{"formula": "monoclinic VMgCsBr6", "sg": "C2, monoclinic", "xc": "r2SCAN+U+rVV10 shifted to the HSE06 gap", "refractive index at long wavelengths": 1.78, "electronic permittivity": 3.15, "refractive index at 589 nm": 1.83, "birefringence at long wavelengths": 0.022, "birefringence at 589 nm": 0.039, "onset of direct absorption at 1 per μm [eV]": 2.73}
{"formula": "hexagonal CdLiKH4", "sg": "P63, hexagonal", "xc": "r2SCAN shifted to the HSE06 gap", "refractive index at 589 nm (across c)": 1.77, "refractive index at 589 nm (along c)": 1.76}
{"formula": "monoclinic OsPr2NaO6", "sg": "P21/c, monoclinic", "xc": "hybrid DFT (HSE06)", "remark": "4f levels left out", "calculated least direct gap [eV]": 2.74}
{"formula": "tetragonal CuPt15Cr4", "sg": "P4/mmm, tetragonal", "xc": "DFT (r2SCAN)", "calculated band gap [eV]": 0.0}
{"formula": "tetragonal GaZn2Sc2", "sg": "P4/mbm, tetragonal", "xc": "DFT (r2SCAN)", "states at the Fermi level [per eV per atom]": 0.61}
{"formula": "hexagonal ZnCu2Sc", "sg": "P63/mmc, hexagonal", "xc": "DFT (r2SCAN)", "colour CIELAB (L*)": 72, "colour CIELAB (a*)": 2, "colour CIELAB (b*)": 0.00, "colour CIELAB (C*)": 2}
{"formula": "orthorhombic AuSc4SbO", "sg": "Cmcm, orthorhombic", "xc": "DFT (r2SCAN)", "reflectance (450 nm) [%]": 34, "reflectance (550 nm) [%]": 41, "reflectance (633 nm) [%]": 51, "reflectance (650 nm) [%]": 52}
{"formula": "orthorhombic NpRa2N3", "sg": "Cmme, orthorhombic", "xc": "DFT (r2SCAN)", "calculated least direct gap [eV]": 0.39, "calculated band gap with spin-orbit coupling [eV]": 0.25}